Computed values

| Formula | Symmetry | Theory | Result |
|---|---|---|---|
| Zr5V5Si6 | Amm2, no. 38 | DFT (r2SCAN) | nearest-neighbour V–Si distance 2.48 angstrom; smallest vanadium–vanadium separation d_min 2.54 angstrom; nearest-neighbour Zr–Si distance 2.62 angstrom |
| C20H16FeN6O10 | P-1, no. 2 | r2SCAN+rVV10 | nearest-neighbour Fe–O distance 2.07 angstrom |
| ZrAg4Zn5 | P4/mmm | DFT (r2SCAN) | nearest-neighbour Ag–Zn distance 2.72 angstrom; nearest-neighbour Zr–Zn distance 2.91 angstrom |
| Rb3AgNp2S6 | C2/m, no. 12 | r2SCAN+rVV10 | nearest-neighbour Np–S distance 2.71 angstrom; nearest-neighbour Ag–S distance 2.83 angstrom; nearest-neighbour Rb–S distance 3.23 angstrom |
| Na(N2H4)2(BH4) | Cc | DFT (r2SCAN) | nearest-neighbour N–H distance 1.02 angstrom; nearest-neighbour B–H distance 1.22 angstrom; nearest-neighbour Na–H distance 2.37 angstrom |
| Mg2GaTaN4 | Pmn21, no. 31 | DFT (r2SCAN) | nearest-neighbour Ta–N distance 1.93 angstrom; nearest-neighbour Ga–N distance 1.96 angstrom; nearest-neighbour Mg–N distance 2.06 angstrom |
| Li4AuI5 | R3m, no. 160 | r2SCAN+rVV10 | nearest-neighbour Li–I distance 2.74 angstrom; nearest-neighbour Au–I distance 2.77 angstrom |
| Ta3WCr8 | P3m1 | DFT (r2SCAN) | smallest chromium–chromium separation d_min 2.37 angstrom; nearest-neighbour Ta–Cr distance 2.79 angstrom; nearest-neighbour W–Cr distance 2.79 angstrom |
| La4CoSn8 | Pmm2 | DFT (r2SCAN) | nearest-neighbour Co–Sn distance 2.54 angstrom; smallest tin–tin separation d_min 2.91 angstrom; nearest-neighbour La–Sn distance 3.32 angstrom |
| CuIn2SbO6 | R3 | DFT (r2SCAN) | nearest-neighbour Sb–O distance 1.97 angstrom; nearest-neighbour Cu–O distance 2.01 angstrom; nearest-neighbour In–O distance 2.14 angstrom |
| Mn2Si | I4/mmm, no. 139 | DFT (r2SCAN) | nearest-neighbour Mn–Si distance 2.48 angstrom |
| Ba2GaNpO6 | Fm-3m, no. 225 | DFT (r2SCAN) | nearest-neighbour Ga–O distance 2.02 angstrom; nearest-neighbour Np–O distance 2.14 angstrom; nearest-neighbour Ba–O distance 2.94 angstrom |